{"compound": "RhAlCl6", "system": "point defect Co_{Rh} in a sheet, 1 in 4", "method": "r2SCAN+rVV10", "remark": "doubtful: it includes the strain energy of another functional's geometry", "substitutional energy [eV]": 0.01}
{"compound": "hexagonal SrHOCl", "space_group": "P63mc", "system": "point defect I_{Cl}, 1 in 8", "method": "GGA-PBEsol", "substitutional energy [eV]": 1.20}
{"compound": "Ca2PdZn4Si3", "space_group": "P-4m2", "system": "Na substituting for Ca, 1 in 8", "method": "HSE", "substitutional energy [eV]": 1.60}
{"compound": "tetragonal rutile SnO2", "system": "point defect As_{Sn}, 1 in 8", "method": "GGA-PBEsol", "substitutional energy [eV]": 2.48}
{"compound": "C11b Cr2Al", "space_group": "I4/mmm", "system": "Lu substituting for Cr, 1 in 18", "method": "r²SCAN", "remark": "doubtful", "substitutional energy [eV]": 2.38}
{"compound": "cubic Ti4Co7Ge6", "space_group": "Im-3m", "system": "vanadium substituting for Ge, 1 in 12", "method": "r2SCAN+rVV10", "substitutional energy [eV]": 1.10}
{"compound": "orthorhombic Rb2Zn3S4", "space_group": "Ibam", "system": "point defect Se_{S}, 1 in 16", "method": "GGA-PBEsol", "substitutional energy [eV]": 0.27}
{"compound": "tetragonal YPd3Ga4", "space_group": "P4/mmm", "system": "point defect Si_{Ga}, 1 in 16", "method": "r²SCAN", "substitutional energy [eV]": 0.15}
{"compound": "ZnIn2Se4", "system": "point defect Ga_{Zn} in a sheet, 1 in 4", "method": "PET-OMat-S (machine-learned potential)", "substitutional energy [eV]": -0.52}
{"compound": "tetragonal ScZrN2", "space_group": "P4/mmm", "system": "point defect Sb_{Sc}, 1 in 8", "method": "r²SCAN", "substitutional energy [eV]": 7.77}
{"compound": "tetragonal Zr4FeCo", "space_group": "I422", "system": "point defect Hf_{Zr}, 1 in 16", "method": "HSE", "substitutional energy [eV]": -0.04}
{"compound": "tetragonal LaY3Ga4", "space_group": "P4/mmm", "system": "point defect Pb_{Ga}, 1 in 16", "method": "GGA-PBEsol", "substitutional energy [eV]": 0.39}